First-principles data

At the DFT-r2SCAN level, the Sb_Ga defect in InGaZnO₄ [P2/m, monoclinic] (Ga/Zn row ordering, q = +2) shows a Bader charge of O (mean over 4 atoms 1.9 Å from the defect's centre) of -1.27 e, a Bader charge of O (one atom 2.1 Å from the defect's centre) of -1.29 e, a Bader charge of Ga (one atom 3.2 Å from the defect's centre) of 1.91 e, a Bader charge of Zn (mean over 2 atoms 3.3 Å from the defect's centre) of 1.32 e, a Bader charge of Ga (mean over 2 atoms 3.4 Å from the defect's centre) of 1.93 e and a Bader charge of Zn (mean over 4 atoms 3.4 Å from the defect's centre) of 1.33 e.

At the RPBE//rev-vdW-DF2 level, CH₃CH(CH₂)CH₃ on Al-terminated Al₃Ta(110) (remark: the same calculation in rev-vdW-DF2 missed its lab check) shows a formation energy (against CH4(g) and H2(g)) of 3.12 eV.

At the optB88-vdW//r2SCAN+rVV10 level, Mo(CO)6 adsorbed on a full inhibitor layer of (dimethylamino)dimethyl(octyl)silane (bound by SiMe2(nOct)(NMe2) + H* → SiC10H23* + C2H7N; 2.7 per nm²) on amorphous Al₂O₃ with 7.2 OH/nm² (1.11 nm² supercell) (remark: not checked against measurements; one patch of a glass that a learned potential made; the slab has a lower form) shows a molecular adsorption energy (negative if bound) of -1.06 eV.

At the r2SCAN-D4//PBE0-D3(BJ) level, the gas-phase reaction MoOBr4 + NH3 → MoOBr3(NH2) + HBr (remark: not checked against measurements) shows a reaction enthalpy at 298 K of 34.8 kJ/mol.